Formula	Symmetry	Functional	Voigt–Reuss–Hill shear modulus [GPa]	Young's modulus E in the Hill approximation [GPa]	C11 [GPa]	C12 [GPa]	C13 [GPa]	C33 [GPa]
zirconium carbide Zr₄C₅	I4/m	MACE-MPA-0 (machine-learned potential)	93.27	237.0	276.9	89.79	124.0	332.7
intermetallic Ba₄MgAl	P4/mmm	SevenNet-0 (machine-learned potential)	4.65	12.61	23.23	7.96	10.81	28.74